Computed values

## antiparallel bilayer of GaSe-type AlS on GaS sliding from AbbA BaaB to AbbA CbbC stacking, stacking order: bottom → top, anions: uppercase, in-plane lattices: strained to match
r²SCAN+rVV10 results
remark: not checked against measurements; the shear stress is rough
peak interlayer shear stress (out of AbbA BaaB stacking): 287 MPa